First-principles data

W(110) (clean surface), surface W atom (bonded to 10 W, and to C and Ru of the adsorbate; level with the adsorbate-free surface's top heavy atom) beside intact adsorbed RuCp2, adsorbed at a surface density of 0.88 × 10¹⁴ per cm²
functional: r2SCAN+rVV10
remark: partly dissociated, with a bond stretched by over 18%
shortest W–W bond: 2.66 Å
length of the longest tungsten–tungsten bond: 3.33 Å
interatomic distance of the W-C bond (substrate to adsorbate): 2.49 Å
interatomic distance of the W-Ru bond (substrate to adsorbate): 2.66 Å

amorphous SiO2 with 4.1 OH per 100 Å² of surface, reaction [C4H7O2]* + Ru(tmm)(CO)3 → [C4H7O2]Ru(tmm)(CO)2* + CO (Ru(tmm)(CO)3 = tricarbonyl(trimethylenemethane)ruthenium) at a full inhibitor layer of butanoic acid (bound by nPrCOOH + OH* → C4H7O2* + H2O; 3.4 per nm²), lateral cell area 1.45 nm², under 10 Pa of gas
functional: transition-state theory on rev-vdW-DF2//r2SCAN+rVV10
remark: not checked against measurements; an unconfirmed saddle; one patch of a glass that a learned potential made; the slab has a lower form; with estimated vibrations
lg(k/s⁻¹) for the reaction starting from the adsorbed state, 250 °C: -7.2

bixbyite indium oxide, pair made of a substitutional silicon impurity at the indium site and a substitutional fluorine impurity at the oxygen site (Si_In–F_O), charge +2, on the In site with 6 O at 2.13 to 2.23 Å, atom: F with 3 In at 2.16 to 2.23 Å, 4 O at 2.64 to 2.79 Å and 1 Si at 2.80 Å, part of the defect
functional: r²SCAN
ground-state Bader charge of F: -0.80 e

bare Ru(0001) slab, reaction HfCl4 → HfCl3* + Cl* at a full inhibitor layer of trimethylamine (bound by NMe3 → C3H8N* + ½ H2; 3.2 per nm²), less one molecule per cell,, lateral cell area 1.57 nm², under 10 Pa of gas
functional: transition-state theory on rev-vdW-DF2//r2SCAN+rVV10
remark: not checked against measurements; with estimated vibrations
Arrhenius activation energy E_a with the adsorbed state as initial state, T = 250 °C: 0.46 eV
lg(k/s⁻¹) for the reaction starting from the adsorbed state, 250 °C: 8.7
log10 of the reverse rate constant in s⁻¹ at 250 °C: 10.0
base-10 logarithm of the per-site forward rate in s⁻¹ at 250 °C, assuming no reverse reaction: 4.1

amorphous GaZnO_x (Ga/Zn = 5/1), H atom (neighbours Ga at 1.68 Å (which has 5 O), Ga at 1.99 Å (4 O), Ga at 2.18 Å (4 O); nearest O at 2.34 and 2.38 Å) at interstitial H (charge -1; as H on metal; nearest metals Ga at 1.7 Å, Ga at 2.0 Å, Ga at 2.2 Å, Ga at 2.7 Å and Ga at 2.9 Å)
functional: LAK on r2SCAN geometries
remark: such values missed their lab check, which had only other elements; a learned potential made the glass; usually not the lowest form at this charge; the sign means little, as η is near 1
²H QCC (C_Q): -0.040 MHz
quadrupolar asymmetry: 0.91

gas-phase dissociative ionization e⁻ + GaH3(NMe3) → GaH2(NMe3) + H⁺ + 2 e⁻
functional: ωB97M-V//ωB97X-D3(BJ)
remark: not checked against measurements
thermochemical onset at 0 K: 17.03 eV

nickel (Fm-3m), O adatom on the (111) surface, unreconstructed (557) slab with close-packed, square-faceted steps and 12.0 Å terraces, 1 O per 7.3 Å of step length, occupying a 3-fold hcp hollow just below the step with 2 terrace and 1 step-foot Ni neighbors
functional: PBEsol
height relative to the unrelaxed step edge: -0.80 Å
in-plane offset Δx from the unrelaxed step edge in the step-down direction: 2.95 Å
shortest O-Ni interatomic distance: 1.81 Å

Si(100)-p(2×2) (clean, buckled dimers), Ta atom (bonded to 5 Cl, and to Si of the surface) of intact adsorbed TaCl5, adsorbed at a surface density of 0.85 × 10¹⁴ per cm²
functional: PBEsol ΔSCF on r2SCAN+rVV10 geometries
remark: not checked against measurements; partly dissociated, with a bond stretched by over 18%; at best metastable, as a reacted form is lower; less sure, as electrons probably drifted into a level that the hole pulls down; less sure for a transition metal in a compound
Ta 4f7/2 binding energy shift relative to Ta bonded to 5 Cl in gas-phase TaCl5: -3.08 eV

amorphous oxide with a metal composition of In:Ga:Zn = 2:1:3, O atom (neighbours Zn at 2.00 Å (which has 4 O), In at 2.07 Å (5 O), In at 2.18 Å (6 O), In at 2.20 Å (4 O); 2.6 Å from the defect) at an O vacancy (charge +1; the missing O was bonded to 2 In and 2 Zn; nearest metals Zn at 2.0 Å, In at 2.1 Å, In at 2.4 Å, Zn at 2.8 Å and In at 3.4 Å)
functional: LAK on r2SCAN geometries
remark: not checked against measurements; a learned potential made the glass; it may ionize in a larger cell; this form is never the stable one in HSE06
¹⁷O isotropic hyperfine coupling constant: -63.0 MHz
principal value of A(¹⁷O) with the smallest magnitude: -54.1 MHz
principal ¹⁷O HFCC (middle in magnitude): -54.3 MHz
¹⁷O hyperfine coupling A_zz (largest-magnitude principal value): -80.6 MHz

MoSi2(10-11) surface reaction CH3N* → CH3* + N* (hexagonal crystal structure, Si-terminated slab)
functional: harmonic transition-state theory on rev-vdW-DF2
remark: this method missed its lab check on barriers
log10 of the forward rate constant in s⁻¹ at 200 °C: -8.5
log10 of the forward rate constant in s⁻¹ at 300 °C: -4.6
log10 of the forward rate constant in s⁻¹ at 400 °C: -1.8
log10 k_b (s⁻¹ per site, unit coverages) at 300 °C: -4.4

reaction IrBr(CO)3(g) + e⁻ → Ir(CO)3(g) + Br⁻(g)
functional: B2GP-PLYP-D3(BJ)//ωB97X-D3(BJ)
remark: not checked against measurements
thermochemical onset at 0 K: 0.31 eV

Ga3Lu (Pm-3m), r2SCAN-relaxed structure
functional: HSE06
product of bulk resistivity and electron mean free path, ρ₀λ, for constant mean free path: 9.11 ×10⁻¹⁶ Ω m²

acetylacetone (enol) adsorbed on bare rutile TiO2(110), coverage 0.87 × 10¹⁴ cm⁻², molecular state
functional: r2SCAN+rVV10
remark: at best metastable, as a reacted form is lower in r2SCAN+rVV10
adsorption-induced deformation energy of the surface: 0.32 eV
adsorbate preparation energy: 0.11 eV
interaction energy of adsorbate and substrate frozen in their adsorbed geometries: -2.14 eV
non-local van der Waals contribution to the adsorption energy: -0.55 eV

elementary step CHCCHCHCO* + * → CCHCHCO* + CH* on Mo(110)
functional: r2SCAN+rVV10//rev-vdW-DF2
remark: not checked against measurements
ΔE_rxn (species adsorbed separately): -0.27 eV

amorphous InGaZnO4 generated with a cooling rate of 270 K/ps, O atom (neighbours Ga at 1.85 Å (which has 4 O), Ga at 1.95 Å (5 O), Zn at 2.10 Å (4 O), In at 2.24 Å (5 O); 2.92 Å from the defect) at an O vacancy (charge +2; the missing O was bonded to 2 In and 1 Ga; nearest metals In at 2.6 Å, In at 2.6 Å, Zn at 2.8 Å, In at 2.9 Å and Ga at 3.1 Å)
functional: HSE06 on r2SCAN geometries
remark: such values missed their lab check; a learned potential made the glass
C_Q(¹⁷O): 2.92 MHz
quadrupolar asymmetry: 0.34

c-CH2CH2CH2CH2CH/Cu(111)
functional: optB88-vdW//rev-vdW-DF2
remark: the same calculation in rev-vdW-DF2 missed its lab check
reaction energy of formation from gaseous CH4 and gaseous H2: 4.10 eV

isolated Mg⁰–Ni⁰ atom pair, ΔE = E_pair − ΣE_atom, lowest electronic state identified
functional: scalar-relativistic ωB97M-V
remark: not checked against measurements
interaction energy at a separation of 1 Å: 52.10 eV
interaction energy at a separation of 1.1 Å: 32.23 eV
interaction energy at a separation of 1.2 Å: 20.38 eV
interaction energy at a separation of 1.3 Å: 13.14 eV
interaction energy at a separation of 1.4 Å: 8.587 eV
interaction energy at a separation of 1.5 Å: 5.635 eV

monoclinic hafnium oxide (P2_1/c), pair made of a substitutional strontium impurity at the hafnium site and a substitutional nitrogen impurity at the oxygen site (Sr_Hf–N_O), charge +3, at a 3-fold site of O, C1 symmetry, local vibrational mode: the highest of 2, mainly a stretch of O-N
functional: r²SCAN
remark: its lab check passed, but had no case like this
change in harmonic vibrational frequency on ¹⁵N labelling of the ¹⁴N atom of the defect: -25.9 1/cm
Δω_harm (¹⁶O → ¹⁸O at an O site 1.25 Å from the defect N): -26.8 1/cm

AlN:B (8.33 cat%), layered hexagonal structure with the layers fixed flat, pinned to the wurtzite polymorph's (0001) surface mesh, biaxial in-plane strain of -3%, cation disorder from a single Al44B4N48 SQS
functional: r²SCAN
remark: not checked against measurements
energy referenced to the wurtzite film: 579.2 meV per formula unit

reactant complex of the gas-phase ligand exchange MoO2Br2 + SiH3N(CH3)2 → MoO2(N(CH3)2)Br + SiH3Br, S = 0
functional: PBE0-D3(BJ)//ωB97X-D3(BJ)
remark: not checked against measurements
relative enthalpy ΔH at 298 K (isolated reactants taken as zero): -53.2 kJ/mol

an O vacancy with added 2 H near the interface of amorphous Al2O3 on β-Ga2O3(-201), 1.1 Å into the amorphous Al2O3 from interface 1
functional: HISS
remark: one site in one model; a lower structure may be missing; the passivant doesn't stay bonded at the defect; a nearby site is lower; a lower state of another sort isn't counted; includes a wider rearrangement of the stack; its depth differs with its charge; not checked against measurements
binding energy (positive if bound) relative to 2 free H atoms (Fermi level at the VBM of β-Ga2O3): 10.40 eV

SiCl2CH2CHCH2* → CH2CHCH2* + SiCl2* on Si-terminated NiSi2(111)
functional: harmonic transition-state theory on rev-vdW-DF2
remark: this method missed its lab check on barriers
log10 of the forward rate constant in s⁻¹ at 200 °C: 1.4
log10 of the forward rate constant in s⁻¹ at 300 °C: 3.6
log10 of the forward rate constant in s⁻¹ at 400 °C: 5.2
log10 k_b (s⁻¹ per site, unit coverages) at 300 °C: 7.7

CH2CCCCH on the mixed cobalt/silicon-terminated CoSi2 (110) surface
functional: RPBE//rev-vdW-DF2
remark: the same calculation in rev-vdW-DF2 missed its lab check
reaction energy of formation from gaseous CH4 and gaseous H2: 7.99 eV

vdW heterojunction of 1L HfSe2 on 1L ZrSe2 with antiparallel AbC-AcB stacking order, site order bottom to top, uppercase = anion, coherently strained layers
functional: rev-vdW-DF2
remark: not checked against measurements
VBM relative to the vacuum level above: -5.588 eV
CB edge position vs. top vacuum level: -5.242 eV